First-principles data

* TiNbSe3 (space group P6322): vdW-DF3-opt2 formation energy -1.08 eV/atom
* BaGa2GeTe5 (space group C2): r2SCAN formation energy -0.54 eV/atom
* CuMgMnPtSe4 (space group P-3m1): r2SCAN+rVV10 formation energy -0.72 eV/atom
* Ba3RuP3 (space group P4/nmm): r2SCAN formation energy -0.89 eV/atom
* La3TiO6 (space group P21/c): r2SCAN+U formation energy -3.56 eV/atom
* Al2Se3 (space group P3m1): r2SCAN+rVV10 formation energy -0.97 eV/atom; vs observed: Al2Se3 (phase not stated): formation enthalpy = -135 kcal/mol (298 K)
* NbMoMn4AlSn (space group P4/mmm): r2SCAN+rVV10 formation energy -0.13 eV/atom
* YCuGe (space group P63/mmc): r2SCAN+rVV10 formation energy -0.78 eV/atom
* Ti7Te8 (space group P3m1): r2SCAN+rVV10 formation energy -0.84 eV/atom
* Sc2Ti2O7 (space group C2/m): r2SCAN formation energy -3.51 eV/atom
* CaZn3S4 (space group Cmc21): r2SCAN formation energy -1.27 eV/atom
* Ti4Mn4Al (space group I4mm): r2SCAN formation energy -0.19 eV/atom
* BaAgZnO3 (space group P1): r2SCAN formation energy -1.51 eV/atom
* NaLiCuOF2 (space group I4/mmm): r2SCAN formation energy -2.11 eV/atom
* ZnGaAlAs2Se (space group P3m1): HSE06 formation energy -0.64 eV/atom
* Au4PCl (space group I41/amd): r2SCAN+rVV10 formation energy 0.07 eV/atom
* Cu3SnS8 (space group R-3): r2SCAN+rVV10 formation energy -0.21 eV/atom
* SbSiTe4 (space group P-1): r2SCAN+rVV10 formation energy -0.10 eV/atom
* Ta3V (space group Pm-3n): r2SCAN formation energy 0.02 eV/atom
* Bi4Te5Se (space group P2/m): rev-vdW-DF2 formation energy -0.25 eV/atom
* Ba2LuO5 (space group P2): r2SCAN formation energy -2.66 eV/atom
* Co2NiCu6 (space group P-3m1): r2SCAN formation energy 0.04 eV/atom
* rhombohedral BiAlO3: r2SCAN+rVV10 formation energy -2.35 eV/atom
* ZnScO (space group P-3): r2SCAN formation energy -2.17 eV/atom
* Lu2In3P5 (space group R3m): r2SCAN+rVV10 formation energy -0.78 eV/atom
* TiIn (space group P4/mmm): PBEsol formation energy -0.22 eV/atom
* VMoCoAgZnSi (space group P1): r2SCAN formation energy -0.23 eV/atom
* L10 MnGa (space group P4/mmm): r2SCAN formation energy -0.24 eV/atom
* AlGe3N5 (space group C2/m): r2SCAN formation energy -0.44 eV/atom
* Zn3SnSe5 (space group P21): r2SCAN+rVV10 formation energy -0.67 eV/atom
* CaSiO3 (space group C2/c): r2SCAN formation energy -3.23 eV/atom; vs observed: CaSiO3 (wollastonite, P-1): formation enthalpy = -390.6 kcal/mol (298 K)
* pyrochlore Y2Ti2O7: r2SCAN formation energy -3.65 eV/atom; vs observed: formation enthalpy = -3874 kJ/mol (298 K)